α-cristobalite SiO2(101) with 4.9 single silanols per nm², band of the Si-O stretch of OH bonded to Si (mixed with the motion of the slab's own bonds; the higher in wavenumber of 2 such; 2 modes per cell) at the reacting site after the step O-SiMe3* + ZrCl4 → O-ZrCl3* + SiMe3Cl (earlier: SiMe3(NMe2) binds at O-H and loses NMe2 as HNMe2), 1.6 nm² cell
functional: r2SCAN+rVV10
remark: not checked against measurements; the product may have lower forms
absolute IR intensity A per cell (E-field perpendicular to the surface): 1.2 km/mol